compound & space group & case & theory & remark & electron affinity [eV] \\
\hline
AuAsO$_4$ (100) surface & I$\bar{4}$, tetragonal & 15.1 Å thick layer & HSE06 & - & 5.7 \\
LuCrO4 & I41/amd & (110) surface, 4.9 Å film & HSE06 & - & 4.7 \\
lanthanum lutetium oxide (11$\bar{2}$0) surface & P6$_3$/mmc, hexagonal & 7.6 Å thick layer & HSE06 & - & 1.3 \\
ordered In$_{0.5}$Ga$_{0.5}$P (11$\bar{2}$0) surface & R$\bar{3}$m, rhombohedral & 4.0 Å thick layer & HISS+SOC & - & 4.1 \\
BaReF$_6$ (11$\bar{2}$0) surface & R$\bar{3}$m, rhombohedral & 7.5 Å thick layer & HISS & - & 2.8 \\
HfSTe & P3m1 & sheet, 3 layers & HSE12s & - & 4.6 \\
YCuO$_3$ (010) surface & Pbcm, orthorhombic & 12.1 Å thick layer & SCAN+rVV10 & - & 4.9 \\
germanium monophosphide & R3m, rhombohedral & two-dimensional (2D) nanosheet, layer number N = 1 & BEEF-vdW & - & 4.5 \\
Sn$_4$PtS$_5$Se$_5$ & Cm, monoclinic & two-dimensional (2D) nanosheet, thickness of 2 layers & optB88-vdW & doubtful & 5.2 \\
NaCd4P3 & R-3m & (11-20) surface, 8.6 Å film & HSE06 & - & 3.9 \\
beta-NaFeO2-type zinc germanium dinitride (010) surface & - & 16.0 Å thick layer & vdW-DF-cx & - & 4.2 \\
AgCdInSe$_3$ (010) surface & Cm, monoclinic & 4.3 Å thick layer & r2SCAN & - & 3.9 \\